{"compound": "monoclinic BeZn3O4 (beryllium zinc oxide)", "space_group": "Cm, no. 8", "system": "copper atom occupying a zinc lattice site (site 2 of 3), dopant: Cu, 8.33%", "method": "AM05", "total spin moment m_s of the cell [μB]": 1, "largest atomic spin magnetic moment [μB]": 0.531}
{"compound": "CuAu-ordered Ga0.5Al0.5N", "system": "neutral gallium monovacancy, 32 atoms/cell", "method": "DFT (PBEsol)", "total spin moment m_s of the cell [μB]": 3, "largest atomic spin magnetic moment [μB]": 0.225}
{"compound": "KLiTa2O6", "space_group": "C2", "system": "neutral Ta vacancy (site 1 of 2), 30-atom cell", "method": "DFT (PBEsol)", "remark": "doubtful: the moment doesn't fit the electron count, so bands are partly filled on this k-mesh", "total spin moment m_s of the cell [μB]": 3.426, "largest atomic spin magnetic moment [μB]": 0.661}
{"compound": "ScInAlN3", "space_group": "P3m1", "system": "neutral Al vacancy, 24-atom cell", "method": "rSCAN", "remark": "doubtful: the moment doesn't fit the electron count, so bands are partly filled on this k-mesh", "total spin moment m_s of the cell [μB]": 2.622, "largest atomic spin magnetic moment [μB]": 0.420}